Computed values

formula & symmetry & case & functional & remark & result \\
\hline
second transition state of attack by aqueous HF with H₃O⁺ on the Al₂O₃ model cluster AlCl₂(H₂O)-OAl(OH)₂(H₂O) (Al–O cleavage pathway) & - & 3 further explicit waters, etchant at 1 mol/L, its parts already together, a path on which the metal first binds the new group; at this point: Al-O breaks & B3LYP-D4/C-PCM & - & Al(central)–O(leaving) bond length 2.910 Å; imaginary frequency (absolute value) 54 cm^-1 \\
isolated slab with 6 metal-atom layers built from bulk antipolar Pbca Hf$_{0.5}$Zr$_{0.5}$O$_2$ in the (001) orientation & - & indexed on a 10.0 × 5.2 × 5.1 Å cell, Hf and Zr in alternate planes, bare, doped with 2 N for O and 1 O vacancy per 53 Å² cell, dopants in the outermost cation layer & PBEsol on r2SCAN+rVV10 geometries & the same calculation in r2SCAN+rVV10 missed its lab check; includes a lasting rearrangement of the host; the doped film is only metastable with the dopants in the middle; includes a lasting rearrangement of the host with the dopants in the middle; includes a rearrangement of a face with the dopants in the middle & segregation energy E$_{seg}$ relative to the slab center (negative = favorable) -0.472 eV per N \\
gas-phase protonolysis SiF$_2$(CH$_3$)(N(CH$_3$)$_2$) + HF → SiF$_3$N(CH$_3$)$_2$ + CH$_4$ & - & - & ωB97X-D3(BJ) & - & distance between the Si and C atoms of the reacting bond in the first reactant 1.84 Å; Mayer bond index for the Si-C bond that reacts in the first reactant 1.15; Hirshfeld charge of Si in the first reactant 0.52 e; length of the hydrogen–fluorine bond that reacts in the second reactant 0.93 Å; Mayer bond order of the reacting H-F bond in the second reactant 0.97 \\
Zr(N(CH3)2)4 adsorbed on Al-terminated D023-ZrAl3(110) & - & - & detailed balance with unit sticking on r2SCAN+rVV10//rev-vdW-DF2 & the same calculation in rev-vdW-DF2 missed its lab check on binding energies & log10 of the desorption rate constant in s⁻¹ at 200 °C -5.3; log10 of the desorption rate constant in s⁻¹ at 300 °C -0.3; log10 of the desorption rate constant in s⁻¹ at 400 °C 3.2 \\
WSi$_2$ & I4/mmm & cadmium dopant on a silicon site & RPBE on r2SCAN geometries & not checked against measurements; may not be converged with the cell's size & solution energy of Cd relative to bulk Cd and bulk Si 2.67 eV \\
amorphous indium tungsten zinc oxide (In:W:Zn = 3:1:2 in atomic ratio) with interstitial hydrogen & - & 155-atom supercell, sample 6 & HISS & a learned potential made the glass; the activation energy is too high, to judge by measurements on In-Ga-Zn oxides & effective long-range hopping barrier with the deepest site as energy zero, charge +1 1.35 eV \\
solid InF$_3$ & R-3c & etch reaction InF3(s) + Hacnac(g) → InF2(acnac)(g) + HF(g) (acnac = 4-iminopent-2-en-2-olate) & r2SCAN+rVV10 & - & ΔE$_{rxn}$ per atom removed (overall reaction) 2.70 eV \\
gas-phase dissociative ionization e⁻ + NbF4(OtBu) → NbF4 + OtBu⁺ (rearranged) + 2 e⁻ & - & - & B2GP-PLYP-D3(BJ)//ωB97X-D3(BJ) & not checked against measurements & thermochemical onset at 0 K 10.12 eV \\
anatase TiO2 with 3 Sb for Ti and 1 Li for Ti in 16 formula units & - & lowest arrangement found, stress-free, space group C2 & PBEsol & not checked against measurements & calculated E$_{gap}$ 2.66 eV \\
amorphous In-Ga-Zn oxide (In:Ga:Zn = 3:2:1) & - & Zn atom (bonded to 3 O and 1 H; to 4 O without the defect; 1.66 Å from the defect) at an O vacancy holding two H (charge 0; as two H on metals; the missing O was bonded to 2 In, 1 Ga and 1 Zn; nearest metals Zn at 1.7 Å, Ga at 2.0 Å, In at 2.8 Å, In at 2.8 Å and In at 3.2 Å) & r2SCAN & not checked against measurements; a learned potential made the glass; includes a lasting rearrangement of the glass; with the core hole its sign may differ & Zn 1s binding energy shift in the initial-state approximation, relative to the Zn mean in the pristine film 0.87 eV; ΔE$_B$(Zn 1s, initial state) with respect to the same site in the defect-free cell 0.73 eV \\
2H-AlN & - & lithium dopant on an aluminum site, charge -1, spin 1/2, about C3v symmetry, nucleus: Al with 4 N at 1.85 to 1.91 Å, 4.92 Å from the atom with the most spin, mean of 3 alike & r2SCAN on HSE06 geometries & - & ²⁷Al nuclear quadrupole coupling constant (NQCC) -3.86 MHz; N↑ − N↓ in the atom's Voronoi cell 0.003 electrons \\
crystalline InGaZnO$_4$ (R3m) at a substitutional Ta doping level of 1.4×10²¹/cm³ (Zn-site fraction 11.1%) & - & crystalline, separate Ga and Zn layers, periodic dopants (q = 0, site sym. m), undoped r2SCAN cell, w/o SOC & LAK on r2SCAN geometries & not checked against measurements; another form is close in energy, and other methods may prefer it & first moment of the lowest majority-spin Ta d conduction-band level above the VBM 3.40 eV; onset of the lowest majority-spin Ta d-derived states in the conduction band above the VBM 3.38 eV; top of the lowest Ta d level for majority spin inside the conduction band, VBM-referenced 3.42 eV; electron filling of the lowest-lying majority-spin tantalum d level within the conduction band 100 %; share on Ta of the lowest majority-spin Ta d level in the conduction band 74 % \\